Sr2VSi2O8 (P4bm) | PBE+U | maximum atom-resolved spin moment: 1.040 μ_B
NaLaMn2O6 (P4/mmm), +1.6% uniaxial strain along [110] | DFT (PBEsol) (remark: not the ground state) | calculated energy gap: 0.0 eV
ZrNbO4 (P-4m2), +1.5% biaxial strain in the (001) plane, other dimensions held | r2SCAN meta-GGA | strain-induced change in total energy: 8.978 meV/atom | mean in-plane stress σ_∥ (positive = tensile): 9.040 GPa
Ti2ZrBa3O9 (P-3m1, trigonal) | DFT (PBE) | mean atomic volume: 14 Å³ per atom
TaMoS2Te2, 2D sheet | PBE+rVV10L | near-Fermi-level density of states (DOS, window half-width ≈ 0.2 eV): 0.638 states/eV per atom
Sc3AlN4 (C2/m), at 6 GPa | LAK | calculated energy gap: 0.9 eV
NbO2 (I41/amd) | MACE-MPA-0 (machine-learned potential) | E − E(C2/m): -26.08 meV/atom
PbHg3SeTe3 (P4/mmm) | PET-OMat-S (machine-learned potential) | formation energy per atom: -0.1 eV/atom
PZT 50/50 (Pmm2, orthorhombic) | DFT-LDA | CBM effective mass: 0.49 m_e
NiCo5W2Ti2 (P4/mmm, tetragonal) | SevenNet-0 (machine-learned potential) (remark: without LO-TO splitting) | ω_max(Γ): 270 cm⁻¹
C15 V2Ta (Fd-3m, cubic), lattice parameters set to HfV2 values | DFT (PBEsol) | near-Fermi-level density of states (DOS, window half-width ≈ 0.2 eV): 1.450 states/eV per atom
TiZrSrBaO6 (Pmm2, orthorhombic), (001) biaxial strain, ε = +4.5% | PBE+U (remark: doubtful) | directionally averaged hole effective mass (harmonic mean): 1.654 m_e
CoNiSn4 (P4/mmm) | RPBE | near-Fermi-level density of states (DOS, window half-width ≈ 0.2 eV): 0.463 states/eV per atom | arithmetic mean of the Voigt and Reuss shear moduli: 43.57 GPa | E_VRH: 113.0 GPa | stiffness matrix element C11: 148.1 GPa | stiffness matrix element C12: 75.01 GPa | stiffness matrix element C13: 55.14 GPa
Ti2Se3Te (P-3m1, trigonal) | DFT-LDA | near-Fermi-level density of states (DOS, window half-width ≈ 0.4 eV): 0.417 states/eV per atom
Pt6FeMn (P4/mmm, tetragonal), (001) biaxial strain, ε = +1% | DFT (PBE) | net magnetic moment μ: 1.1 Bohr magnetons per atom
Ti3HfO8 (P2, monoclinic) | DFT (PBE) | cell parameter a: 4.671 Å | lattice constant b: 5.630 Å | cell length c: 5.009 Å | theoretical density: 5.674 g/cm^3 | average nearest-neighbor distance ⟨d_NN⟩: 1.905 Å | lattice angle β of the conventional cell: 90.72 degrees
Zr2SrBaO6 (Fm-3m, cubic) | DFT (PBEsol) | theoretical density: 5.812 g/cm^3 | average nearest-neighbor distance ⟨d_NN⟩: 2.251 Å | cell parameter a: 8.317 Å | mean distance d_avg of the 6 nearest atoms from the Zr site: 2.079 Å
CrPC (R-3m) | rev-vdW-DF2 | mean atomic volume: 11 Å³ per atom
SrGeMoO6 (P312) | HSE06@PBE | calculated energy gap: 3.7 eV
CsCl-type AlPt | DFT (PBE) (remark: without LO-TO splitting) | ω_max(Γ): 212 cm⁻¹
HfSrSb6 (Cm, monoclinic) | DFT (PBE) | mean radius of the first coordination shell around the antimony site: 3.162 Å
Sc3InN4 (P-6m2, hexagonal) | DFT (PBE) | CBM effective mass: 0.25 m_e
Sn2GePb (I212121) | PET-OMat-S (machine-learned potential) | mean atomic volume: 35 Å³ per atom
CaZn2Ge2 (P4/nmm) | AM05 | near-Fermi-level density of states (DOS, window half-width ≈ 0.2 eV): 0.195 states/eV per atom
GaInPSb (Pmm2, orthorhombic) | PET-MAD-S 1.6 (machine-learned potential) | formation energy per atom: -0.3 eV/atom
zinc blende SiGe | r2SCAN meta-GGA | mean atomic volume: 21 Å³ per atom
W2S3Se (P2/m, monoclinic) | PBE+D3(BJ) | theoretical density: 8.346 g/cm^3 | average nearest-neighbor distance ⟨d_NN⟩: 2.426 Å | cell parameter a: 5.508 Å | lattice constant b: 3.184 Å | cell length c: 12.32 Å | lattice angle β of the conventional cell: 90.52 degrees
In2Ga4P5As (Cm), -3.6% uniaxial strain along [100] | HSE06@PBE | calculated lowest direct bandgap: 1.457 eV
Al4TeSeS2 (P3m1, trigonal) | PBEsol+D3(BJ)+SOC (remark: without LO-TO splitting) | ω_max(Γ): 469 cm⁻¹
YInN2 (C2/m) | PET-OMAD-S (machine-learned potential) | lowest ω_opt(Γ) (< 0 if imaginary): 98.05 cm⁻¹
SnSiO4 (P-421m), -0.75% biaxial strain in the (001) plane | rigid-ion Morse (force field) | strain-induced change in total energy: 1.631 meV/atom | mean in-plane stress σ_∥ (positive = tensile): -3.518 GPa
Ba3Ti2SnO9 (P4/mmm), at 12 GPa | optB88-vdW | calculated energy gap: 1.9 eV